rev-vdW-DF2+U predicts that DyCu₄In (F-43m) has an electronic DOS in a window of about ±0.2 eV centered on the Fermi energy of 1.409 states/eV per atom and an electron spin polarization in an energy window around E_F of -91.53 %. HSE06+D3 gives Hf₂SnSe₆ (P-3m1) (+0.5% biaxial strain in the (0001) plane) (remark: without LO-TO splitting) a highest optical phonon frequency at Γ of 270 cm⁻¹. r²SCAN predicts that V4TiC4 (I4/m) has an electronic DOS in a window of about ±0.2 eV centered on the Fermi energy of 0.552 states/eV per atom. MS0 predicts that Ba₂SeTe (P4/mmm) has a ΔE (vs. R-3m phase) of 23.69 meV per atom. PBEsol+D3(BJ) predicts that Al₃Au₄Zn (P4/mmm) (remark: doubtful: it includes the strain energy of another functional's geometry) has a heat of formation of -0.30 eV per atom. GGA-PBEsol predicts that TiGeO₄ (Cmmm) has a heat of formation of -2.46 eV per atom. r2SCAN+SOC predicts that InGa₃P₂Sb₂ (Pm) (-4.5% uniaxial strain along [100], other dimensions held) has an electronic DOS in a window of about ±0.2 eV centered on the Fermi energy of 0.036 states/eV per atom, a strain energy of 23.05 meV per atom and an applied uniaxial stress (σ > 0 for tension) of -6.674 GPa. r²SCAN predicts that indium(III) antimonide-I (+1% biaxial strain in the (001) plane) has a ρ_calc of 5.521 g/cm³, a mean NN distance of 2.849 Å, a minimum first-shell distance around In of 2.849 Å, a maximum distance from In to its first-shell neighbors of 2.849 Å and an out-of-plane strain ε_⊥ for the (001) orientation of -1.062 %. In experiments on unstrained InSb (sphalerite, F-43m), the density is 5.782 g/cm³ (X-ray density). HSE predicts that ZrCr5Ga2 (P-4m2) has a volume of 13.3 Å3/atom. r2SCAN+rVV10 predicts that MgNbVO2F8 (Cm) has a volume of 14.6 Å3/atom. OFR2 predicts that Ti₂Hg (I4/mmm) has an electronic DOS in a window of about ±0.2 eV centered on the Fermi energy of 0.844 states/eV per atom and an average electron speed at the Fermi level of 2.577 10⁵ m/s. r²SCAN predicts that Zn₃CdSSeTe₂ (Cm) has a theoretical bandgap energy of 1.23 eV.